| Crystal | Symmetry | System | Functional | Quadrupole coupling eQVzz/h of ⁷³Ge [MHz] | Net spin on the atom (in its Voronoi cell) [electrons] |
|---|---|---|---|---|---|
| rutile GeO2 | P42/mnm | Zn on Ge's site, charge 0, spin 1, about Cs symmetry, nucleus: Ge with 6 O at 1.82 to 1.95 Å, 1.95 Å from the atom with the most spin | r2SCAN on HSE06 geometries | 17.5 | -0.009 |